Simulation summary

BaCu₂In₅ (#71) by r²SCAN → Ba 5d PDOS at EF (states/eV/Ba atom) 0.39, Cu 3d PDOS at EF (states/eV/Cu atom) 0.090, In 5s PDOS at EF (states/eV/In atom) 0.085, In 5p PDOS at EF (states/eV/In atom) 0.28
Tl₂U₃OsO₁₂ (#8) by r²SCAN → Tl 6s PDOS at EF (states/eV/Tl atom) 0.004, Tl 6p PDOS at EF (states/eV/Tl atom) 0.008, U 6d PDOS at EF (states/eV/U atom) 0.004, U 5f PDOS at EF (states/eV/U atom) 3.09, Os 5d PDOS at EF (states/eV/Os atom) 0.021, O 2p PDOS at EF (states/eV/O atom) 0.003
La₂Pd₃AgSb₄ (#115) by r²SCAN → La 5d PDOS at EF (states/eV/La atom) 0.40, La 4f PDOS at EF (states/eV/La atom) 0.13, Pd 4d PDOS at EF (states/eV/Pd atom) 0.25, Ag 4d PDOS at EF (states/eV/Ag atom) 0.059, Sb 5s PDOS at EF (states/eV/Sb atom) 0.036, Sb 5p PDOS at EF (states/eV/Sb atom) 0.34
Sc₂Ir₂Zn (#71) by r²SCAN → Sc 3d PDOS at EF (states/eV/Sc atom) 0.54, Ir 5d PDOS at EF (states/eV/Ir atom) 0.34, Zn 3d PDOS at EF (states/eV/Zn atom) 0.016
SrPdGa (P63/mmc) by r²SCAN → Sr 4d PDOS at EF (states/eV/Sr atom) 0.44, Pd 4d PDOS at EF (states/eV/Pd atom) 0.21, Ga 4s PDOS at EF (states/eV/Ga atom) 0.051, Ga 4p PDOS at EF (states/eV/Ga atom) 0.96
NbPd₁₅Zn₄ (#123) by r²SCAN → Nb 4d PDOS at EF (states/eV/Nb atom) 0.84, Pd 4d PDOS at EF (states/eV/Pd atom) 0.89, Zn 3d PDOS at EF (states/eV/Zn atom) 0.019
CaAg (#63) by r²SCAN → Ca 3d PDOS at EF (states/eV/Ca atom) 0.57, Ag 4d PDOS at EF (states/eV/Ag atom) 0.029
CrCoRh6 (P4/mmm) by r²SCAN → Cr 3d PDOS at EF (states/eV/Cr atom) 0.75, Co 3d PDOS at EF (states/eV/Co atom) 0.93, Rh 4d PDOS at EF (states/eV/Rh atom) 0.81
La₂CuHfS₅ (#36) by r²SCAN → La 5d PDOS at EF (states/eV/La atom) 0.36, La 4f PDOS at EF (states/eV/La atom) 0.12, Cu 3d PDOS at EF (states/eV/Cu atom) 0.016, Hf 5d PDOS at EF (states/eV/Hf atom) 0.37, S 3p PDOS at EF (states/eV/S atom) 0.033
Sc₂Ni₃Rh (#166) by r²SCAN → Sc 3d PDOS at EF (states/eV/Sc atom) 0.50, Ni 3d PDOS at EF (states/eV/Ni atom) 0.95, Rh 4d PDOS at EF (states/eV/Rh atom) 0.74
La3Pd2Pt2Ge4 (Immm) by r²SCAN → La 5d PDOS at EF (states/eV/La atom) 0.81, La 4f PDOS at EF (states/eV/La atom) 0.086, Pd 4d PDOS at EF (states/eV/Pd atom) 0.40, Pt 5d PDOS at EF (states/eV/Pt atom) 0.29, Ge 4s PDOS at EF (states/eV/Ge atom) 0.034, Ge 4p PDOS at EF (states/eV/Ge atom) 0.54
V2Pd3 (I4/mmm) by r²SCAN → V 3d PDOS at EF (states/eV/V atom) 1.64, Pd 4d PDOS at EF (states/eV/Pd atom) 0.45